First-principles data

Ni(cyclo[C(CHCH3)CHCHCHCH])(EtCp) adsorbed on Ni-terminated δ-Ni2Si(100) (axes b < a < c) / rev-vdW-DF2 (remark: this method missed its lab check) / formation energy (reference species: Ni(s), CH4(g), H2(g)): 10.89 eV
nitrogen substituting for oxygen in amorphous indium gallium zinc oxide (In:Ga:Zn = 2:2:1), O site, original bond lengths Ga–O 1.93 Å, In–O 2.09 and 2.15 Å, Zn–O 2.15 Å, EF at the CBM, referenced to ½N2 and ½O2 / DD-PBE0 (remark: a learned potential made the glass; not checked against measurements, and a related check on crystals missed; a single hole may be bound too weakly; one site in one model) / defect formation energy, q = 0: 4.95 eV
Cl at an interstitial site in amorphous InGaZnO4 formed by cooling at 3 K/ps, site where it sits as a chloride ion in charge state -1, Cl bonded to two Zn atoms at 2.29 and 2.46 Å, EF at the CBM, relative to ½Cl2 / HSE06 (relaxed in HSE06) (remark: a learned potential made the glass; not checked against measurements; one site in one model) / defect formation energy, q = -1: -0.99 eV
nitrogen substituting for oxygen in amorphous indium gallium zinc oxide (In:Ga:Zn = 3:1:1), oxygen position formerly bound to four indium atoms at 2.10, 2.18, 2.23 and 2.40 Å, Fermi level at the bottom of the conduction band, relative to half a molecule each of N2 and O2 / HSE06 (remark: a learned potential made the glass; not checked against measurements, and a related check on crystals missed; one site in one model) / defect formation energy, q = +1: 6.03 eV / defect formation energy, q = -1: 3.83 eV